Simulation summary

rSCAN predicts that WMo2C3 (space group P-6m2) has an electronic DOS in a window of about ±0.4 eV centered on the Fermi energy of 0.200 states/eV per atom.